Simulation summary

- Ca2Ta2O7 in Fd-3m, +1.5% biaxial strain in the (111) plane: CHGNet 0.3.0 (machine-learned potential) energy relative to the unstrained cell 5.302 meV/atom, mean in-plane stress, positive in tension 4.140 GPa
- ordered Hg₀.₅Zn₀.₅S₀.₅Se₀.₅ in R3m, +1% biaxial strain in the (0001) plane: DFT (PBEsol) energy relative to the unstrained cell 1.286 meV/atom, mean in-plane stress, positive in tension 0.914 GPa
- ordered Ge₀.₇₅Si₀.₂₅ in R3̄m, +4.5% shear strain between [11-20] and [1-100]: GFN1-xTB (tight binding) energy relative to the unstrained cell 5.741 meV/atom, shear stress 1.637 GPa
- ordered Ta₀.₅Nb₀.₅As₀.₅P₀.₅ in Cm, +1.5% uniaxial strain along [010], other dimensions held: DFT (PBEsol) energy relative to the unstrained cell 3.439 meV/atom, uniaxial stress, positive in tension 4.753 GPa